CoCu (P2/m) / r2SCAN / magnetization M 0.89 μB per atom
MoS₄V (P3̄m1) / PBE / magnetization M 0.11 μB per atom
MoMn4BP (Cmc21) / PBE / magnetization M 0.33 μB per atom
PtNi3 (Cmmm) / PW91 / magnetization M 0.58 μB per atom; vs observed: Ni0.75Pt0.25 (alloy): saturation moment per atom = 0.44 μB